Calculations on a surface Zn atom (bonded to 3 O, and to F of the adsorbate; 1.4 Å below the adsorbate-free surface's top heavy atom) beside reacted NF3 (split into FNO (with O from the slab, with no bond to the surface), F (on Ga and Zn) and F (on Ga)) on amorphous InGaZnO4 bearing 6.9 OH groups per square nanometer (coverage 0.86 per nm²) with PBEsol ΔSCF on r²SCAN+rVV10 geometries (remark: its lab check passed, but had no case like this; one small patch, and a learned potential made the glass; the surface is metastable, as it has a lower form; its calibration, in a metal, may not carry over; other products may be lower) yield a core-level Zn 2p3/2 binding energy (from the vacuum level of the adsorbate-free surface, calibrated to one measured line) of 1026.46 eV.